First-principles data

cubic boron nitride (BN) (F-43m), vacancy-C pair (VN–CN), charge -1, spin 1/2, about Cs symmetry, nucleus: B with 3 N at 1.53 to 1.64 Å, 2.62 Å from the atom with the most spin, mean of 2 alike / HSE (remark: in a test radical the isotropic part was over 25% off the all-electron value) / isotropic component of the boron-11 hyperfine interaction 109 MHz / ¹¹B anisotropic hyperfine constant b (A∥ = a + 2b) 12.1 MHz